With r2SCAN, we obtain for Ba₂Ni₂In in R3̄m, #166 a frequency of the lowest Γ-point optical mode (negative values denote imaginary frequencies) of 33.78 1/cm.
With vdW-DF3-opt2, we obtain for ordered Cs₀.₅Rb₀.₅LiHgTe₂ in Cmm2, #35 an E_form of -0.73 eV/atom.
With r2SCAN+D4, we obtain for LiBiS2 in R-3m (-1.5% biaxial strain in the (0001) plane) a calculated band gap of 1.84 eV.
With PBEsol, we obtain for BaSrAsBr in R3m, #160 an atomic volume of 34.5 Å^3/atom.
With vdW-DF3-opt2, we obtain for CsCuC₂ in P4/mmm, #123 a calculated band gap of 1.52 eV.
Calculations on CsTlTeSe₄ in Cm, #8 with PBEsol (remark: doubtful) yield a static dielectric constant ε_0 of 25.1.
With HSE06, we obtain for CoRuPd2Si2 in P-4m2 (remark: doubtful: the cell and its end members may not have kept one structure) a mixing enthalpy with respect to P4/nmm CoPdSi and P4/nmm RuPdSi of -143.6 meV per atom.
With r2SCAN, we obtain for Mo₃Al₅ in Fmm2, #42 an electronic density of states near the Fermi level (within about 0.2 eV) of 0.607 states/eV per atom.